Calculated properties

ωB97X-D3(BJ) gives gaseous Mn(EtCp)(OH) (name: (ethylcyclopentadienyl)(hydroxo)manganese) a Hirshfeld charge on Mn of 0.43 e, a sum of Hirshfeld atomic charges over the ethylcyclopentadienyl ligand of -0.12 e, a Hirshfeld partial charge of the OH fragment of -0.31 e, a Hirshfeld spin density on Mn of 4.59, a Hirshfeld spin density on the ethylcyclopentadienyl (EtCp) ligand of 0.26 and a Hirshfeld spin population on the hydroxo ligand of 0.15.